Simulation summary

C4H8O2S2 (P2_1/c) | r2SCAN+rVV10 | number of 3p electrons per sulfur atom in filled states: 2.8 | occupied S 3p band center relative to the valence band maximum: -4.50 eV
Hg (R-3m) | r²SCAN | dNN(Hg–Hg): 3.03 Å
Y3Zn4Ga2 (C2/m) | r²SCAN | σ_abs/V for a small spherical nanoparticle in water at λ = 400–700 nm: 23 μm²/μm³ | σ_abs/V for a small spherical nanoparticle in water at λ = 700–1350 nm: 6.7 μm²/μm³
Sr3Ga4 (Immm) | r²SCAN | dNN(Ga–Ga): 2.51 Å | first-neighbor distance r(Sr–Ga): 3.30 Å
LaNi4Ga6 (P-6m2) | r²SCAN | shear modulus: 53.8 GPa | Young modulus: 141 GPa | transverse contraction ratio: 0.31 | ρ: 7.97 g/cm^3 | inverse volume compressibility: 125 GPa | universal elastic anisotropy index: 0.02
CaSc5 (Cm) | r²SCAN | plasma frequency ωp: 1.34 eV | root mean square (RMS) electron velocity on the Fermi surface: 1.56 ×10⁵ m/s | product of resistivity and mean free path: 46.3 ×10⁻¹⁶ Ω m² | lowest Drude plasma frequency: 0.69 eV | largest principal plasma frequency: 1.95 eV | ρλ along the most favorable axis: 22.9 ×10⁻¹⁶ Ω m²
C24H42As2Cl2Pd (P-1) | r2SCAN+rVV10 | effective electron mass at 4° to the a direction: 2.2 m₀ | conduction-band effective mass 7° off the ac-plane normal: 31 m₀
RbPb2UBr8 (P2/m) | r2SCAN+U | number of 5f electrons per uranium atom in filled states: 3.2 | occupied U 5f band center relative to the valence band maximum: -0.26 eV | number of 4p electrons per bromine atom in filled states: 5.4 | occupied Br 4p band center relative to the valence band maximum: -3.20 eV
Pd9Pt2Bi (P4/mmm) | r²SCAN | number of 4d electrons per palladium atom in filled states: 9.3 | occupied Pd 4d band centre relative to EF: -2.62 eV | number of 5d electrons per platinum atom in filled states: 9.0 | occupied Pt 5d band centre relative to EF: -2.80 eV | number of 6s electrons per bismuth atom in filled states: 1.7 | occupied Bi 6s band centre relative to EF: -11.43 eV
Sr2Pt4In3Ge (P-4m2) | r²SCAN | reflectivity (450 nm): 51 % | reflectivity (550 nm): 63 % | reflectivity (633 nm): 67 % | reflectivity (650 nm): 66 %
Li2CuSn (F-43m) | r²SCAN | σ_abs/V for a small spherical nanoparticle in water at λ = 400–700 nm: 29 μm²/μm³ | σ_abs/V for a small spherical nanoparticle in water at λ = 700–1350 nm: 2.5 μm²/μm³
LuIrH3 (Cmcm) | r²SCAN | ρ × λ (worst axis): 862 ×10⁻¹⁶ Ω m²
Na3Bi2ScS6 (C2/m) | r²SCAN | electron effective mass along b: 0.39 m₀ | electron mass parallel to the a-axis: 0.41 m₀ | me* (⊥ ab): 14 m₀
ZrW2Fe9 (R-3m) | r²SCAN | ΔHf: 0.07 eV/atom
YSc2IO8 (Cmmm) | r²SCAN | number of 4d electrons per yttrium atom in filled states: 1.1 | occupied Y 4d band center relative to the valence band maximum: -2.75 eV | number of 3d electrons per scandium atom in filled states: 1.2 | occupied Sc 3d band center relative to the valence band maximum: -2.55 eV | number of 5p electrons per iodine atom in filled states: 1.4 | occupied I 5p band center relative to the valence band maximum: -6.60 eV
KFeCrF6 (C2/c) | r2SCAN+U | ΔHf: -2.91 eV/atom